DFT results

V-phase Sc2AlSi2 by GGA-PBEsol => constant-volume pressure rise per kelvin at room temperature from DFT-PBEsol 3.33 MPa/K
monoclinic F6 Hf1 Na2 in P2_1/c by r²SCAN => formation enthalpy -3.66 eV/atom
hexagonal Na1 P1 Zn1 in P6_3/mmc by HSE => formation enthalpy -0.50 eV/atom
trigonal As1 F6 K1 in P-3 by r2SCAN+rVV10 => formation enthalpy -2.65 eV/atom
hexagonal Cl1 Cu2 Sr2 in P-6m2 by GGA-PBEsol => ρ_ph(300 K) along the most conductive axis 11.63 μΩ-cm, ρ_max/ρ_min over crystal directions 199.90, phonon-limited electrical resistivity at 77 K from the Ziman formula 3.41 μΩ-cm, temperature coefficient of resistivity (TCR) due to electron-phonon scattering at room temperature 0.35 % per K, Drude scattering time τ at room temperature 18.0 fs, plasma frequency (PBEsol) 3.95 eV
orthorhombic Br1 La1 Te1 in Pmmn by HSE => theoretical min. direct gap 2.72 eV
hexagonal Hg3 K5 in P6_3/mcm by r2SCAN+rVV10 => density 4.07 g/cm³, cohesion energy 0.99 eV/atom, Fermi-level density of states 0.521 per eV per atom
dolomite CaMg(CO3)2, gap: HSE06, wavelength: 589, thickness: 500 by HSE06 (with r2SCAN's spin-orbit coupling added) => theoretical energy gap including spin-orbit interaction 7.21 eV, theoretical difference between the minimum direct and fundamental band gaps including spin–orbit coupling 0.47 eV
hexagonal Br2 Cu2 K1 Sr2 in P-6m2 by r²SCAN => atomic volume 29.2 Å3/atom
rhombohedral Ag1 Na1 Nb2 O6 in R3 by r²SCAN => atomic volume 12.1 Å3/atom
NiRhP3S in Pc by r²SCAN => theoretical band gap 0.00 eV
γ-Ca2GeO4 by HSE => theoretical min. direct gap 5.56 eV, density 3.54 g/cm³, E_compound − E_competing phases -44 meV per atom [measured: density 3.53 g/cm³ (γ, olivine type)]
trigonal Ca2 Mg6 N6 Sr1 in P-31m, share: 20 by PBE0 with 20% exact exchange => PBE0 band gap with 20% exact exchange 3.41 eV
orthorhombic Ba1 Br4 In1 K1 in I2_12_12_1 by r2SCAN with spin-orbit coupling => VB-edge spin splitting Δ_v from r2SCAN 14 meV, r2SCAN spin splitting at the conduction band minimum 3 meV, valley splitting energy at the top of the valence band with the r2SCAN meta-GGA 0.000 meV
rhombohedral Ag4 Sb2 Sr1 in R-3m by vdW-DF-cx => formation enthalpy -0.31 eV/atom
monoclinic Cu2SnS3 by r²SCAN => density 4.74 g/cm³, cohesion energy 3.74 eV/atom, Fermi-level density of states 0.006 per eV per atom [measured: density 4.708 g/cm³ (monoclinic, X-ray density)]